First-principles data

Aurivillius-phase SrBi2Ta2O9 [Cmc21], bismuth-site beryllium by DD-RSH-CAM (remark: this method missed its lab check) => transition level above valence band (+3/+2) 1.66 eV, transition level below conduction band (+3/+2) 2.78 eV, transition level above valence band (+2/-1) 1.69 eV, transition level below conduction band (+2/-1) 2.75 eV